Computed values

HSE06 hybrid DFT gives rhombohedral TaMn₃S₈ (R-3m) a density of states within about 0.4 eV of the Fermi level of 0.238 states/eV per atom, a spin polarisation near the Fermi level of 96.97 % and a largest spin moment on one atom of 3.625 μB.
DFT (PBEsol) predicts that rhombohedral Ba₃Sc₄O₉ (R3) (on the lattice of Ba3Lu4O9) (remark: without LO-TO splitting) has a top optical phonon of 608 cm-1.
LC-ωPBE predicts that ZnAlAsTe (R3m) has a calculated smallest direct gap of 6.447 eV.
N12 predicts that tetragonal Y₂ZrAs₃ (I4/mmm) has a density of states within about 0.2 eV of the Fermi level of 0.284 states/eV per atom.
OFR2 predicts that rhombohedral Ba₂Mg₃Ge (R-3m) has a density of states within about 0.2 eV of the Fermi level of 0.691 states/eV per atom.
r2SCAN meta-GGA predicts that orthorhombic NiGe has a density of states within about 0.4 eV of the Fermi level of 0.309 states/eV per atom.
HSE06 hybrid DFT predicts that InGa2AlP4 (Pm) has a calculated band gap of 2.04 eV.
DFT (PBEsol) predicts that orthorhombic Nb₂Co₅Ni (Cmmm) has a volume of 11.8 Å³/atom.
MN15 gives BaPb3Te4 (Cmmm) a calculated smallest direct gap of 2.631 eV.
MACE-MPA-0 (machine-learned potential) predicts that rhombohedral Cd₄ZnSSe₄ (R3m) has an elastic constant C44 of 12.31 GPa, a Poisson's ratio (Hill average) of 0.351, a longitudinal speed of sound in a polycrystal of 3.522 km/s, a transverse speed of sound in a polycrystal of 1.686 km/s and an elastic Debye temperature of 185.7 K.
GW (G₀W₀@PBEsol) predicts that trigonal MoPt₂Au₂ (P-3m1) has a calculated band gap of 0.00 eV.
HSE06+BSE predicts that rhombohedral AlBN₂ (R3m) (+3% biaxial strain in the (0001) plane, other dimensions held) has a refractive index at 589 nm with excitons of 2.312.
HSE12+SOC gives tetragonal Ta₅Nb (P4/mmm) a volume of 18.1 Å³/atom.
r²SCAN+rVV10 predicts that TiNi5 (Cmmm) has a calculated band gap of 0.00 eV.
HSE06 hybrid DFT gives Sr2MgSb2 (Cmc21) (-1.6% uniaxial strain along [001]) (remark: without LO-TO splitting) a top optical phonon of 252 cm-1.
As measured, unstrained BaMoO4 (scheelite, I41/a) has an optical gap of 4.5 eV (powder, ball-milled 5 h at 500 rpm, crystallite size 24 nm, UV-Vis absorption). DD-r²SCANH gives scheelite-type BaMoO₄ (+0.8% uniaxial strain along [100]) a calculated smallest direct gap of 7.037 eV.